W–O bond cleavage in WO2(OH)-OWO2OH (a cluster model of WO3) by H3PO4 in aqueous solution, extra explicit waters: 3, etchant: 1 M, path: new group binds to the metal first by ωB97M-V/SMD//B3LYP-D4 (remark: this method missed its lab check; no saddle was found, so a constrained structure stands in for it; includes the metal's uptake of water; the metal may hold too few waters; forms with a further bridge, which can be much lower, were left out) -> third-step (W–O bond scission) transition-state electronic energy relative to the reactants at infinite separation -60.8 kJ mol⁻¹
amorphous indium gallium zinc oxide with an atomic ratio of In:Ga:Zn = 4:2:3, O atom (bonded to 1 In, 1 Ga and 1 Zn; to 1 In, 1 Ga and 2 Zn without the defect; 3.20 Å from the defect) at an O vacancy holding one H (charge -1; as H on metal; the missing O was bonded to 1 In, 1 Ga and 2 Zn; nearest metals Zn at 1.6 Å, In at 2.0 Å, In at 2.2 Å, Zn at 2.3 Å and Ga at 3.0 Å) by r²SCAN (remark: such values missed their lab check; a learned potential made the glass; it may ionize in a larger cell; metals trap two of the electrons, and in HSE06 such forms are almost never as stable as charge +1) -> ¹⁷O NMR quadrupolar coupling parameter C_Q 3.29 MHz, EFG tensor asymmetry 0.57
loss of H⁺ and H2O from the neutral complex [Ga(OH)3(H2O)2] to form [Ga(OH)4]⁻ in water by PBE0-D3(BJ)/SMD//B3LYP-D4 with 12 explicit outer waters (remark: the same calculation in ωB97M-V/SMD missed its lab check; the method's mean absolute error on like measurements is 2.2 log units) -> acid dissociation exponent at 25 °C 3.4
wurtzite ZnO alloyed with Sr at 16.7% of the cation sites, fully relaxed, single Zn40Sr8O48 SQS, single domain by LDA (remark: not checked against measurements) -> e33 1.36 C m⁻², e31 -0.67 C m⁻², e15 -0.51 C m⁻², piezoelectric modulus e31,f of a laterally clamped film -1.50 C m⁻²